Computed values

## CaTi2O4 (001) deposited on MoSe2 (0001)
r2SCAN+rVV10 with HSE06 band edges results
remark: this method failed a lab check: a barrier's change between two metals on one substrate
n-type SBH: 0.46 eV
p-type SBH: 0.94 eV

## Pt2Ga3/AlSb (110) Schottky junction
r2SCAN with HSE06 band edges results
remark: this method failed its lab check
n-type SBH: 1.09 eV
p-type SBH: 0.48 eV

## V3Si/Si (100) Schottky junction, with In segregation
r2SCAN with HSE06 band edges results
remark: this method failed its lab check
n-type SBH: 0.54 eV
p-type SBH: 0.58 eV

## ZrRu (100) deposited on hexagonal MoS2 (0001)
r2SCAN+rVV10 with HSE06 band edges results
remark: this method failed a lab check: a barrier's change between two metals on one substrate
n-type SBH: 0.55 eV
p-type SBH: 0.90 eV